DFT results

BaIrRh2In4 in R-3m, +4.5% biaxial strain in the (11-20) plane | optB88-vdW | density of states within about 0.2 eV of the Fermi level 0.567 states/eV per atom
Zr2Pt3 in Immm, on the lattice of Nb2Pt3 | SCAN+rVV10 | density of states within about 0.2 eV of the Fermi level 0.676 states/eV per atom
Hf3In2 in R-3m, at 0.5 GPa | r2SCAN | density of states within about 0.2 eV of the Fermi level 0.880 states/eV per atom
TaCo4Ga3 in I4/mmm | rSCAN | density of states within about 0.2 eV of the Fermi level 0.278 states/eV per atom | spin polarisation near the Fermi level 19.71 % | largest spin moment on one atom 0.805 μB
Zr6N in P-31m, +1% uniaxial strain along [11-20] | WC | density of states within about 0.2 eV of the Fermi level 0.926 states/eV per atom
ZrRu2N in P4/nmm | HSE12s | density of states within about 0.2 eV of the Fermi level 0.334 states/eV per atom | spin polarisation near the Fermi level 5.92 % | largest spin moment on one atom 2.135 μB
LaYSbBi in R3m | WC | density of states within about 0.2 eV of the Fermi level 0.160 states/eV per atom | mean Fermi velocity 5.919 10⁵ m/s
SrMgPd2Hg in I-4m2, on the lattice of SrMgPd2Zn | TM | density of states within about 0.2 eV of the Fermi level 0.351 states/eV per atom
NiPtSe2 in Pnnm, on the lattice of NiPdSe2 | r2SCAN | density of states within about 0.2 eV of the Fermi level 0.486 states/eV per atom
Sc4SbTe4 in C2/m | PBEsol | density of states within about 0.2 eV of the Fermi level 0.302 states/eV per atom
CaAu2Sn7 in I4/mmm, +2.25% uniaxial strain along [001] | LDA (VWN) | density of states within about 0.2 eV of the Fermi level 0.450 states/eV per atom
TaW3Pt2 in Cmmm | HSE06 | density of states within about 0.2 eV of the Fermi level 0.412 states/eV per atom
B4N2PAs in Cm, on the lattice of B4N2PSb | r2SCAN | density of states within about 0.2 eV of the Fermi level 0.186 states/eV per atom
AgCo4 in I4/m, -1.5% biaxial strain in the (001) plane | r2SCAN | density of states within about 0.2 eV of the Fermi level 0.790 states/eV per atom | spin polarisation near the Fermi level -68.74 % | largest spin moment on one atom 1.881 μB
PdSi in C2/m, on the lattice of NiSi | HSE06 | density of states within about 0.2 eV of the Fermi level 0.181 states/eV per atom
Ti5In3 in Cmmm | LDA | density of states within about 0.2 eV of the Fermi level 1.220 states/eV per atom
Pt4Ge in P-1 | HSE06 | density of states within about 0.2 eV of the Fermi level 0.438 states/eV per atom
Re2MoSe2Te4 in P3m1 | vdW-DF-C09 | density of states within about 0.2 eV of the Fermi level 0.633 states/eV per atom | spin polarisation near the Fermi level 18.06 % | largest spin moment on one atom 0.603 μB
PtAg3 in Pm-3m, at 8 GPa | PBEsol (remark: doubtful: the k-mesh, or the interpolation on it, may be too coarse) | density of states within about 0.2 eV of the Fermi level 0.304 states/eV per atom | mean Fermi velocity 8.049 10⁵ m/s
CoGaAl in P42/mmc, +2% uniaxial strain along [001] | LDA (VWN) | density of states within about 0.2 eV of the Fermi level 0.523 states/eV per atom
V4C2AsSe in P-6m2 | GAM | density of states within about 0.2 eV of the Fermi level 0.751 states/eV per atom
Zr2Ir3CuSi4 in P-4m2, +3% biaxial strain in the (001) plane | PBEsol | density of states within about 0.2 eV of the Fermi level 0.489 states/eV per atom | mean in-plane stress, positive in tension 4.098 GPa
Au5Ag in P-62m | LDA | density of states within about 0.2 eV of the Fermi level 0.295 states/eV per atom
CmPt2 in Fd-3m, at 3 GPa | HSE06 | density of states within about 0.2 eV of the Fermi level 0.320 states/eV per atom | spin polarisation near the Fermi level 26.79 % | largest spin moment on one atom 6.943 μB